Computed values

compound; symmetry; case; method; E_form at the VBM (q = +1) [eV]; E_form at the VBM (q = -1) [eV]; E_form at the VBM (q = -2) [eV]
AlCu₂GaTe₄; I-4; Hᵢ, in the growth that favours it most; r2SCAN+rVV10 with HSE06 band edges; 1.44; 2.51; 4.76